Simulation summary

We ran r2SCAN+rVV10 shifted to the HSE06 gap on BaZrH2Cl8 [P-1, no. 2] and found that its refractive index at 589 nm for light polarized at 32° to a is 1.75, its refractive index at 589 nm in a direction 27° from the b axis is 1.79 and its refractive index (589 nm, 19° from c) is 1.88.
When BaCaPd2Zn2 [P-3m1, no. 164] is calculated with DFT-r2SCAN, the electronic density of states at the Fermi level N(EF) is 0.37 per eV per atom.
When lithium scandium tetrafluoride [I4_1/a, no. 88] is calculated with DFT-r2SCAN, the elastic constant C16 is 13.2 GPa.
When TiV3Mo3 [P-1] is calculated with DFT-r2SCAN, the dNN(V–V) is 2.58 angstrom, the dNN(Mo–Mo) is 2.61 angstrom, the NN V–Mo separation is 2.62 angstrom and the NN Ti–Mo separation is 2.65 angstrom.